Simulation summary

## a free-standing (100) film of 6 cation layers cut from non-polar orthorhombic (Pbcn) ZrO2, indexed on a 5.0 × 5.6 × 5.2 Å cell, with 2 H2O taken up on each face per 29 Å² cell
one-shot HSE06 on r2SCAN+rVV10 orbitals and geometries results
remark: the same calculation in r2SCAN+rVV10 missed its lab check; the Pbcn crystal isn't quite a minimum; the bare film is only metastable
[E(slab + n H2O) − E(bare slab) − n E(H2O)]/n: -1.803 eV

## free-standing Hf0.5Zr0.5O2 slab (parent phase: non-polar orthorhombic Pbcn, orientation: (111), cation layers: 5), 1 HF adsorbed on each side of the slab per 48 Å² cell, Hf and Zr on alternating planes, indexed to a 4.9 × 5.7 × 5.2 Å bulk cell
LDA on r2SCAN+rVV10 geometries results
remark: not checked against measurements; the bare film is only metastable; it may have no barrier to the lower form; only metastable
[E(slab + n HF) − E(bare slab) − n E(HF)]/n: -2.663 eV

## a free-standing (100) film of 6 cation layers cut from antipolar orthorhombic (Pbca) HfO2, indexed on a 10.0 × 5.2 × 5.0 Å cell, with 2 H2O taken up on each face per 26 Å² cell
r2SCAN on r2SCAN+rVV10 geometries results
remark: the same calculation in r2SCAN+rVV10 missed its lab check; the bare film is only metastable
[E(slab + n H2O) − E(bare slab) − n E(H2O)]/n: -1.847 eV